Computed values

compound & space group & functional & result \\
\hline
Y$_4$N$_2$Te$_3$ & P2$_1$/c & r2SCAN+rVV10 & nearest neighbours (Y–N) 2.20 Å; nearest neighbours (Y–Te) 3.06 Å \\
Ca$_2$Pd$_3$PtAl$_4$ & P-4m2 & r2SCAN & nearest neighbours (Pd–Al) 2.48 Å; nearest neighbours (Pt–Al) 2.49 Å; nearest neighbours (Ca–Pd) 3.27 Å \\
KTlZnCl$_6$ & P312 & r2SCAN+rVV10 & nearest neighbours (Zn–Cl) 2.46 Å; nearest neighbours (Tl–Cl) 2.60 Å; nearest neighbours (K–Cl) 3.08 Å \\
TlFePaO$_5$ & P-1 & r2SCAN+U & nearest neighbours (Fe–O) 1.86 Å; nearest neighbours (Pa–O) 2.09 Å; nearest neighbours (Tl–O) 2.35 Å \\
YScSe$_3$ & R3 & r2SCAN+rVV10 & nearest neighbours (Sc–Se) 2.68 Å; nearest neighbours (Y–Se) 2.80 Å \\
Na$_6$Mn$_2$V$_4$O$_{15}$ & P2/c & r2SCAN+U & nearest neighbours (V–O) 1.66 Å; nearest neighbours (Mn–O) 2.12 Å; nearest neighbours (Na–O) 2.26 Å \\
BaPtTe & P-6m2 & r2SCAN+rVV10 & nearest neighbours (Pt–Te) 2.68 Å; nearest neighbours (Ba–Pt) 3.53 Å \\
HfIr$_2$Pt & P4/mmm & r2SCAN & nearest neighbours (Hf–Ir) 2.79 Å; nearest neighbours (Ir–Pt) 2.79 Å \\
K$_4$ScNp$_3$S$_8$ & R-3m & r2SCAN+rVV10 & nearest neighbours (Sc–S) 2.67 Å; nearest neighbours (Np–S) 2.80 Å; nearest neighbours (K–S) 3.15 Å \\
PdAuSn4 & P4/mmm & r2SCAN & nearest neighbours (Pd–Sn) 2.83 Å; nearest neighbours (Au–Sn) 2.90 Å \\
Nb$_3$B$_4$ & Immm & r2SCAN & nearest neighbours (B–B) 1.81 Å; nearest neighbours (Nb–B) 2.37 Å \\
CsTl$_2$Sb & Cmcm & r2SCAN+rVV10 & nearest neighbours (Tl–Sb) 3.21 Å; nearest neighbours (Cs–Tl) 3.78 Å \\
V$_4$CrCo & P4/mmm & r2SCAN & nearest neighbours (V–Cr) 2.51 Å; nearest neighbours (V–Co) 2.52 Å \\
RbAgPuBr$_6$ & P-31c & r2SCAN+rVV10 & nearest neighbours (Pu–Br) 2.77 Å; nearest neighbours (Ag–Br) 2.85 Å; nearest neighbours (Rb–Br) 3.35 Å \\
Ti$_2$NiPtSn$_2$ & Pm & r2SCAN & nearest neighbours (Ti–Ni) 2.53 Å; nearest neighbours (Ni–Sn) 2.55 Å; nearest neighbours (Ti–Pt) 2.62 Å; nearest neighbours (Pt–Sn) 2.65 Å \\
Ca$_2$Ti$_2$SnO$_8$ & C2/m & r2SCAN & nearest neighbours (Ti–O) 1.89 Å; nearest neighbours (Sn–O) 2.06 Å; nearest neighbours (Ca–O) 2.31 Å \\